transition-state theory on rev-vdW-DF2//r2SCAN+rVV10 predicts that the reaction Hf(NMe2)4 → C8H23HfN4* + H* (by C-H scission; Hf(NMe2)4 = tetrakis(dimethylamido)hafnium) at a full inhibitor layer of dichlorodimethylsilane (bound by SiMe2Cl2 → SiC2H6* + 2 Cl*; 2.0 per nm²) on clean (110) surface of tungsten (10 Pa gas pressure, 1.48 nm² cell) (remark: not checked against measurements; assumes that the H is carried off; the inhibitors move aside, over an unknown barrier; with estimated vibrations) has a log10 of the net rate per site in s⁻¹, ignoring competing reactions (150 °C) of -4.3, a log10 of the net rate per site in s⁻¹, ignoring competing reactions (250 °C) of -4.7 and a log10 of the net rate per site in s⁻¹, ignoring competing reactions (350 °C) of -5.0. transition-state theory on rev-vdW-DF2//r2SCAN+rVV10 gives the reaction MoO2Cl2 → MoO2Cl* + Cl* on fluorine-functionalized amorphous HfO2 at a coverage of 6.7 F/nm² (10 Pa gas pressure, 1.19 nm² cell) (remark: this method missed its lab check on sticking probabilities; includes a rearrangement of the surface; one patch of a glass that a learned potential made; the product can fall back, so it assumes a further step that takes 1 s; the slab has a lower form; with estimated vibrations) a log10 of the net rate per site in s⁻¹, ignoring competing reactions (150 °C) of -4.0, a log10 of the net rate per site in s⁻¹, ignoring competing reactions (250 °C) of -3.6, a log10 of the net rate per site in s⁻¹, ignoring competing reactions (350 °C) of -4.6 and a log10 of the net rate per site in s⁻¹, ignoring competing reactions (450 °C) of -5.7. transition-state theory on r2SCAN+rVV10 gives the reaction [C6H13S]* + Ru(tmm)(CO)3 → [C6H13S]Ru(tmm)(CO)2* + CO (Ru(tmm)(CO)3 = tricarbonyl(trimethylenemethane)ruthenium) at a full inhibitor layer of hexanethiol (bound by HexSH → C6H13S* + ½ H2; 6.1 per nm²), less one molecule per cell, on clean (111) surface of copper (10 Pa gas pressure, 1.48 nm² cell) (remark: not checked against measurements; a structure isn't fully relaxed; from a constrained structure, not a true saddle; the final products' energy is unknown; with estimated vibrations) a log10 of the net rate per site in s⁻¹, ignoring competing reactions (150 °C) of -34.6, a log10 of the net rate per site in s⁻¹, ignoring competing reactions (250 °C) of -28.2 and a log10 of the net rate per site in s⁻¹, ignoring competing reactions (350 °C) of -23.8. transition-state theory on rev-vdW-DF2//r2SCAN+rVV10 predicts that the reaction [CH3O3S]* + Mo(CO)6 → [CH3O3S]Mo(CO)5* + CO at a full inhibitor layer of methanesulfonic acid (bound by MeSO3H → CH3SO3* + ½ H2; 5.6 per nm²) on pristine (100) surface of TiN (10 Pa gas pressure, 1.78 nm² cell) (remark: not checked against measurements; with estimated vibrations) has a log10 of the net rate per site in s⁻¹, ignoring competing reactions (150 °C) of -16.9, a log10 of the net rate per site in s⁻¹, ignoring competing reactions (250 °C) of -14.0 and a log10 of the net rate per site in s⁻¹, ignoring competing reactions (350 °C) of -12.1. transition-state theory on optB88-vdW//r2SCAN+rVV10 gives the reaction O-H* + Ru(EtCp)2 → O-Ru(EtCp)* + EtCpH (Ru(EtCp)2 = bis(ethylcyclopentadienyl)ruthenium) at a full inhibitor layer of octylphosphonic acid (bound by OctPO3H2 + OH* → PC8H18O3* + H2O; 4.1 per nm²), less one molecule per cell, on amorphous SiO2 with 4.1 OH per nm² (1.45 nm² cell, gas at 10 Pa) (remark: not checked against measurements; from a constrained structure, not a true saddle; one patch of a glass that a learned potential made; the reference layer relaxed to a lower form; the separated products may be too high; the slab has a lower form; with estimated vibrations) a log10 of the net rate per site in s⁻¹, ignoring competing reactions (150 °C) of -32.4, a log10 of the net rate per site in s⁻¹, ignoring competing reactions (250 °C) of -26.9 and a log10 of the net rate per site in s⁻¹, ignoring competing reactions (350 °C) of -23.1. transition-state theory on r2SCAN+rVV10 predicts that the reaction [C2H2N3]H* + Ru(EtCp)2 → [C2H2N3]Ru(EtCp)* + EtCpH (Ru(EtCp)2 = bis(ethylcyclopentadienyl)ruthenium) at a full inhibitor layer of 1,2,4-triazole (bound by triazole → C2H3N3*; 3.8 per nm²) on clean (0001) surface of ruthenium (10 Pa gas pressure, 1.57 nm² cell) (remark: not checked against measurements; the product can fall back, so it assumes a further step that takes 1 s; with estimated vibrations) has a log10 of the net rate per site in s⁻¹, ignoring competing reactions (250 °C) of -25.4 and a log10 of the net rate per site in s⁻¹, ignoring competing reactions (350 °C) of -20.7.